Calculated properties

Ga4PSb3 (Amm2), neutral P interstitial, 32-atom cell; GGA-PBEsol; largest atomic shift in the host crystal: 1.328 angstrom
HfZrTi2O8 (I-4), neutral V_O (site 2 of 2), cell size N_atoms = 24; GGA-PBE; largest atomic shift in the host crystal: 0.193 angstrom
LiLa4AuO8 (Cmmm), neutral H_i, cell size N_atoms = 28; GGA-PBEsol; largest atomic shift in the host crystal: 0.348 angstrom
Ta2Se5 (Pbam), neutral Ta_i, cell size N_atoms = 28; GGA-PBEsol; largest atomic shift in the host crystal: 0.495 angstrom
half-Heusler IrMnSb, neutral Sb_i, cell size N_atoms = 24; GGA-PBEsol; largest atomic shift in the host crystal: 2.505 angstrom
Mg4GeSiO8 (P3m1), neutral V_O (site 2 of 4), cell size N_atoms = 28; GGA-PBEsol; largest atomic shift in the host crystal: 0.169 angstrom
HfAl (P4/mmm), neutral H interstitial, 32-atom cell; r²SCAN; largest atomic shift in the host crystal: 0.061 angstrom
ordered W0.25Mo0.75S2 (P-6m2), neutral W_i, cell size N_atoms = 48; rVV10; largest atomic shift in the host crystal: 0.245 angstrom
hexagonal Gd2O3, neutral H_i, cell size N_atoms = 30; GGA-PBEsol; largest atomic shift in the host crystal: 0.200 angstrom
MgCd3Zn4O8 (P3m1), neutral Zn_i, cell size N_atoms = 32; GGA-PBEsol; largest atomic shift in the host crystal: 1.569 angstrom
alpha-Zr (P63/mmc), neutral H interstitial, 36-atom cell; GGA-PBE; largest atomic shift in the host crystal: 0.032 angstrom
AlN, neutral O_i, cell size N_atoms = 48; GGA-PBEsol; largest atomic shift in the host crystal: 0.542 angstrom
TlGaPAs (R3m), neutral H_i, cell size N_atoms = 28; GGA-PBEsol; largest atomic shift in the host crystal: 0.401 angstrom
TiC (R-3m), neutral C_i, +3% biaxial strain in the (111) plane, 32-atom supercell; GGA-PBEsol; largest atomic shift in the host crystal: 0.430 angstrom
Bi2TiWO8 (C2), neutral O vacancy (site 3 of 4), 24-atom cell; GGA-PBE; largest atomic shift in the host crystal: 0.604 angstrom
MgZn2O3 (P21), neutral O interstitial, 24-atom cell; GGA-PBEsol; largest atomic shift in the host crystal: 1.016 angstrom